Simulation summary

Within r2SCAN+rVV10, YCoBN [P4/nmm] is found to have an energy of formation of -1.2 eV per atom.
Within PET-OMat-S (machine-learned potential), ZnN₆ [C2] is found to have an energy of formation of 0.3 eV per atom. In the lab, ZnN6 (phase not stated) shows a formation enthalpy of 52 kcal/mol (298.15 K).
Within LDA, Co₃IrGe₄ [Pm] (remark: doubtful: it includes the strain energy of another functional's geometry) is found to have an energy of formation of -0.3 eV per atom.
HfTiNb₂Ge₂ [I4mm] was studied in HSE06, where its energy of formation equals -0.7 eV per atom.
AgLaPtAu [R3m] was studied in r2SCAN, where its energy of formation equals -0.7 eV per atom.
YZnGa₂Al₄ [P4/mmm] was studied in SCAN+rVV10, where its energy of formation equals -0.3 eV per atom.
Within PBEsol, Zr₄CdSiC₂ [P-6m2] is found to have an energy of formation of -0.7 eV per atom.
Within r2SCAN, RhAg₂ [I4/mmm] is found to have an energy of formation of 0.2 eV per atom.